First-principles data

Formula & Symmetry & Case & Functional & Remark & Result \\
\hline
CH$_{3}$CHOH adsorbate on Ru(0001) predosed with 1.3 dmbd per square nanometre & - & 1.59 nm² cell, dmbd: 2,3-dimethylbutadiene & rev-vdW-DF2 & - & Bader charge on the adsorbate (net) -0.30 e; change in surface work function after adsorption -0.27 eV; highest harmonic vibrational frequency of the adsorbate 3443 cm⁻¹ \\
amorphous InGaZnO4 (cooled at 3 K/ps) & - & Zn atom (bonded to 4 O; 2.42 Å from the defect) (the higher in coupling of 2 such) at interstitial H (charge +1; as a hydroxyl; nearest metals Ga at 2.2 Å, Zn at 2.4 Å, Zn at 2.4 Å, Zn at 2.5 Å and In at 2.7 Å) & HSE06 on r2SCAN geometries & such values missed their lab check; a learned potential made the glass; the sign means little, as η is near 1 & ⁶⁷Zn quadrupolar coupling constant C_Q -9.5 MHz \\
amorphous In-Ga-Zn oxide (In:Ga:Zn = 2:1:1) & - & O atom (neighbours Ga at 1.96 Å (which has 5 O), Zn at 1.98 Å (4 O), Zn at 2.13 Å (5 O), In at 2.14 Å (6 O); 2.62 Å from the defect) at interstitial H (charge -1; as H on metal; nearest metals Ga at 1.6 Å, In at 2.6 Å, Ga at 2.7 Å, Zn at 2.7 Å and Ga at 2.8 Å) & r2SCAN ΔSCF & not checked against measurements; a learned potential made the glass; usually not the lowest form at this charge; without the cell's charged background, about 0.2 eV higher per unit of positive charge & core-electron binding energy shift ΔCEBE of O 1s from the O mean in the defect-free film -0.46 eV \\
ordered Hf$_{0.5}$Zr$_{0.5}$O$_{2}$ & Pc & substitutional titanium impurity at the hafnium site, net spin 2 μB at charge +2 and 1 μB at charge +1 & DFT-HSE06 & the same atoms are lower as another defect; the host itself traps this carrier about as well & (+/2+) double donor level above the valence band 0.44 eV; (+/2+) double donor level below the conduction band 5.18 eV \\
initially clean anatase TiO$_{2}$(001) after substitution of 10.9 O atoms per nm², each by 2 F & - & reaction O(surface) + 2 HF(g) → 2 F(surface) + H2O(g), 1.28 nm² cell & r2SCAN+rVV10 & not checked against measurements; a rebuilt layer, which a real surface needn't reach; the starting surface has a lower form & mean ΔE$_{rxn}$ from zero up to this coverage -1.54 eV; ΔE$_{r}$ averaged over the coverage interval starting at 7.0 nm⁻² and ending at this coverage -0.81 eV \\
titanium aluminum nitride Ti$_{2}$AlN & P6$_{3}$/mmc & migration of the magnesium interstitial & DFT-r2SCAN & a structure wasn't relaxed in its final electronic state & local magnetic moment on Mg in the transition state 0 μ_B; relaxation volume ΔV$_{rel}$ at the transition state 16.3 Å3; closest Mg-Al contact in the saddle-point configuration 2.34 Å; closest Mg-Ti contact in the saddle-point configuration 2.77 Å \\
amorphous In-Ga-Zn-O (In:Ga:Zn = 1:3:2) & - & H atom (neighbours Ga at 1.67 Å (which has 3 O), Ga at 1.74 Å (3 O); nearest O at 2.77 and 2.81 Å) at an O vacancy holding one H (charge +1; as H on metal; the missing O was bonded to 3 Ga; nearest metals Ga at 1.8 Å, Ga at 1.8 Å, Ga at 3.3 Å, Ga at 3.4 Å and Ga at 3.4 Å) & LAK on r2SCAN geometries & such values missed their lab check, which had only other elements; a learned potential made the glass & NQCC C_Q for ²H 0.091 MHz; EFG asymmetry parameter η 0.13 \\
reaction Ru(Me-amd)(CO)2* → Ru(CO)2* + Me-amd* on Al/Ru-terminated RuAl(110) & - & Me-amd: N,N'-dimethylacetamidinate & optB88-vdW//rev-vdW-DF2 & this method puts whole depositions too far uphill & surface reaction energy ΔE, each adsorbate in its own cell 0.11 eV \\
Q³ α-cristobalite SiO$_{2}$(101) surface (4.9 SiOH nm⁻²) & - & band of the bend of OH bonded to Ga and Hf (mixed with the Hf-O stretch of O bonded to Ga and Hf; Hf-O stretch of OH bonded to Hf; one mode per cell) at the reacting site after the step Hf-O-H* + GaMe3 → Hf-O-GaMe2* + CH4 (earlier: HfCl4 binds at O-H and loses Cl as HCl, then H2O replaces the grafted group's Cl with OH, releasing HCl (three times)), 1.6 nm² cell & rev-vdW-DF2 & not checked against measurements; the product may have lower forms & absolute IR intensity A per cell (E-field perpendicular to the surface) 2.2 km/mol \\
Si(111), with one H on each top Si atom, after 5.2 exchanges per nm² of H for F & - & one impact of a neutral 25 eV Ar atom, incident along the normal, on a line that passes 1.28 Å from F 1.6 Å above the top and 1.25 Å from Si 0.1 Å below the top, slab at 0 K & r2SCAN molecular dynamics & not checked against measurements; an atom ended towards the impact's periodic image; one trajectory, not a mean & relaxed depth of the Ar that stays below the host's highest atom, negative above it 1.5 Å; distance from the Ar that stays to the nearest Si atom (after relaxing) 2.53 Å; number of lost slab bonds between the atoms that remain, after relaxing 2; number of bonds created between the surviving slab atoms after relaxation 1 \\
Bi adatom on Ta(100) & - & - & r2SCAN+rVV10 & this method missed its lab check on metal adatoms & E$_{ads}$ (vs. isolated atom, negative = bound) -5.061 eV \\
the third intermediate in the aqueous cleavage of the Si-O bond of Si(OSiH3)(OH)2-OSiH3 (a cluster model of SiO2) by water & - & 4 further explicit waters, in pure water, associative path; at this point: adduct & B3LYP-D4/C-PCM & - & d(Si–O) for the bond to the leaving group 2.043 Å \\
cassiterite (stannic oxide) & - & oxygen vacancy, net spin 1 μB at charge +1 and 0 μB at charge 0 & r2SCAN + one-dimensional multiphonon theory with HSE06 coupling & other routes probably dominate; such values missed their lab check badly, and real capture can be far faster & direct NMP hole capture cross section, 300 K, charge state 0 2.8e-22 cm² \\
clean AlN(10-10) & - & ordered monolayer of the carboxylic acid C3H6O2 (R-COOH → RCOO* + H*, R = ethyl, H* on a surface anion), 3.24 molecules per nm², 1 per cell & r2SCAN+rVV10 on rev-vdW-DF2 geometries & this kind of calculation missed its lab check; such changes were mostly too negative & ΔΦ (vacuum level shift, no band bending) -1.88 eV \\
P substituting for C, plus added H, near the SiO$_{2}$/4H-SiC(11-20) interface & - & 2.1 Å into the 4H-SiC from interface 1 & DFT-HSE06 & one site in one model; a metastable level; this method missed its lab check & ε(-1/-2) − E$_{VBM}$, 4H-SiC 2.83 eV \\
β-gallia & - & substitutional palladium impurity at the gallium site, on the Ga site with 6 O neighbours at a mean 2.00 Å, net spin 0 μB at charge +1 and 1 μB at charge 0 & DFT-HSE06 & such values missed their lab check & Franck–Condon relaxation energy in charge state +1 after a vertical transition from charge state 0 1.22 eV; HR factor, q = +1, starting at the q = 0 geometry 22; 1D effective phonon energy ħΩ, charge +1, +1/0 CCD 50 meV; Franck–Condon relaxation energy in charge state 0 after a vertical transition from charge state +1 1.24 eV; HR factor, q = 0, starting at the q = +1 geometry 26; 1D effective phonon energy ħΩ, charge 0, +1/0 CCD 43 meV \\